## AlY3C (space group Pm-3m)
r²SCAN+rVV10 results
density: 4.38 g/cm³
energy above competing phases: -92 meV/atom
cohesive energy: 5.44 eV/atom
states at Fermi level: 0.09 per eV per atom

## Al2Ag10Ca(101) slab (space group Fmmm)
r²SCAN results
surface energy: 0.99 J/m²